{"formula": "short-circuited metal-insulator-metal stack (metal: W(110), insulator: wurtzite AlN(0001))", "case": "8 cation planes thick, bcc W strained to fit the film, abrupt single-domain model, polarized from bottom to top, with one N vacancy in the layer of cation plane 2 from the bottom, one per 42 Å², neutral cell", "xc": "r²SCAN+rVV10", "remark": "not checked against measurements", "distance between the vacant site and its nearest N neighbour in the relaxed structure [Å]": 2.89, "distance between the vacant site and its nearest Al neighbour in the relaxed structure [Å]": 1.82}